Ga₂Ba₂O₅ (space group Imma) was studied in HSE06, where its electron effective mass m* equals 0.26 mₑ.

Within r2SCAN+D3(BJ), SnCdMgS₃ (space group P3m1) is found to have an electron effective mass m* of 0.29 mₑ.

Within r2SCAN, KLiSe6At2 (space group R3) is found to have an electron effective mass m* of 0.56 mₑ.

InSc₂YN₄ (space group I4/mmm) was studied in PBEsol, where its electron effective mass m* equals 0.30 mₑ.

AlKS₂ (space group C2/c) was studied in r2SCAN+D3(BJ), where its electron effective mass m* equals 0.35 mₑ.

Within r2SCAN+D3(BJ), Rb3Li2I5 (space group Immm) is found to have an electron effective mass m* of 0.32 mₑ.

CrMgBa₂O₆ (space group Fm-3m) was studied in r2SCAN, where its electron effective mass m* equals 1.15 mₑ.

Within HISS, Al₅P₃Sb₂ (space group R3m) is found to have an electron effective mass m* of 0.33 mₑ.

Within optPBE-vdW, Pb₇S₃Se₄ (space group R3m) (remark: doubtful) is found to have an electron effective mass m* of 0.13 mₑ.

Within r2SCAN, Sc₂Ba₂O₅ (space group C2/m) is found to have an electron effective mass m* of 0.95 mₑ.

Within HSE06, Zn₂CdMgBa₂Se₆ (space group C2/m) (remark: doubtful) is found to have an electron effective mass m* of 0.38 mₑ.

AuLaOS (space group Cmme) was studied in AM05, where its electron effective mass m* equals 0.32 mₑ.

Within r2SCAN, KNaSeS (space group P3m1) is found to have an electron effective mass m* of 0.29 mₑ.

Within rMGGAC, AlGa₄P₃As₂ (space group R3m) is found to have an electron effective mass m* of 0.37 mₑ.

Within PBEsol, Ga4P2AsSb (space group I-42m) is found to have an electron effective mass m* of 0.06 mₑ.

AuK₄Cl₃ (space group Pm-3m) was studied in r2SCAN+SOC (remark: doubtful), where its electron effective mass m* equals 0.77 mₑ.